Formula & Symmetry & Method & Result \\
\hline
PbCl2-type barium bromide chloride & Pnma, No. 62 & r2SCAN+rVV10 & mean Bader charge (Ba) 1.59 e; mean Bader charge (Br) -0.77 e; mean Bader charge (Cl) -0.82 e \\
HfPd$_{12}$Au$_6$ & R$\bar{3}$, No. 148 & r²SCAN & mean Bader charge (Hf) 1.90 e; mean Bader charge (Pd) -0.10 e; mean Bader charge (Au) -0.12 e \\
HfNi$_3$Ga$_2$ & P6$_3$/mmc, No. 194 & r²SCAN & mean Bader charge (Hf) 1.73 e; mean Bader charge (Ni) -0.66 e; mean Bader charge (Ga) 0.12 e \\
AgZn2PuO6 & P1 & r2SCAN+U & mean Bader charge (Ag) 1.00 e; mean Bader charge (Zn) 1.35 e; mean Bader charge (Pu) 2.69 e; mean Bader charge (O) -1.07 e \\
monoclinic strontium aluminate & - & r²SCAN & mean Bader charge (Sr) 1.66 e; mean Bader charge (Al) 2.56 e; mean Bader charge (O) -1.69 e \\
AgIn$_2$Ga$_5$ & P2$_1$/m, No. 11 & r²SCAN & mean Bader charge (Ag) -0.36 e; mean Bader charge (In) 0.36 e; mean Bader charge (Ga) -0.07 e \\
PdTiSe2 & C2/m & r2SCAN+rVV10 & mean Bader charge (Pd) -0.09 e; mean Bader charge (Ti) 1.62 e; mean Bader charge (Se) -0.76 e \\
Ca$_6$As$_2$N & P2$_1$/c, No. 14 & r2SCAN+rVV10 & mean Bader charge (As) -2.30 e; mean Bader charge (N) -2.07 e \\
BaCoZnGa$_2$ & P4/mmm, No. 123 & r²SCAN & mean Bader charge (Ba) 1.08 e; mean Bader charge (Co) -0.62 e; mean Bader charge (Zn) -0.12 e; mean Bader charge (Ga) -0.17 e \\
Ba$_4$Au$_9$Al$_{13}$ & P$\bar{6}$m2, No. 187 & r²SCAN & mean Bader charge (Ba) 1.22 e; mean Bader charge (Au) -2.59 e; mean Bader charge (Al) 1.42 e \\
NaMn$_2$Cl$_5$ & Cmcm, No. 63 & r2SCAN+U+rVV10 & mean Bader charge (Na) 0.89 e; mean Bader charge (Mn) 1.43 e; mean Bader charge (Cl) -0.75 e \\
NaMgCrF$_6$ & P$\bar{3}$1c, No. 163 & r2SCAN+U & mean Bader charge (Na) 0.92 e; mean Bader charge (Mg) 1.79 e; mean Bader charge (Cr) 2.05 e; mean Bader charge (F) -0.79 e \\